Calculated properties

We ran transition-state theory on rev-vdW-DF2//r2SCAN+rVV10 (no better than guessing on published processes) on the initial uptake of HfCl4 after the inhibitor aniline (100 Pa; a full layer wherever it stays) on Pt(111) (clean) vs. a-SiO₂ (4.1 OH nm⁻²) (under 10 Pa of precursor) (remark: this method missed its lab check on sticking probabilities; first steps on ideal surfaces, not a film's selectivity; one patch of a glass that a learned potential made; the limits are for a further step that takes 1 s or no time; the slab has a lower form; this approach missed its lab check on selectivity) and found that its lower limit of log10 of the uptake rate on Pt(111) over that on SiO2 (350 °C) is -4.3 and its upper limit of log10 of the uptake rate on Pt(111) over that on SiO2 (350 °C) is 1.0.